When RbPtVF<sub>6</sub> (No. 74) is calculated with PBE+U, the net spin moment is 0.00 μ_B/atom.
We ran PBE+D3(BJ) on AlBN2 (P-6m2) and found that its volume per atom is 12.2 Å³/atom.
When Ti<sub>2</sub>W<sub>5</sub> (No. 69) is calculated with PET-OMAD-S (machine-learned potential), the volume per atom is 15.7 Å³/atom.
When lutetium niobate (LuNbO<sub>4</sub>) (No. 65) is calculated with SevenNet-0 (machine-learned potential), the bulk modulus B<sub>0</sub> is 172 GPa.
When caesium cadmium bromide (CsCdBr<sub>3</sub>) (No. 194) (-0.5% strain applied along the [0001] axis) is calculated with DFT-PBEsol, the ΔE vs. the undeformed cell is 0.129 meV/atom and the applied uniaxial stress (σ > 0 for tension) is -0.146 GPa.
When Sn<sub>5</sub>S<sub>4</sub>Te (No. 87) is calculated with SevenNet-l3i5 (machine-learned potential), the lowest zone-center optical phonon frequency (negative if imaginary) is -85.99 cm^-1.
We ran DFT (LDA) on Pt<sub>8</sub>GeSi<sub>3</sub> (No. 10) (+1% isotropic strain within the (001) plane) and found that its calculated bandgap is 0.00 eV.
When K<sub>2</sub>PdC<sub>2</sub> (No. 164) (-1.5% isotropic strain within the (10-10) plane) is calculated with PET-OMAD-S (machine-learned potential), the volume per atom is 23.0 Å³/atom.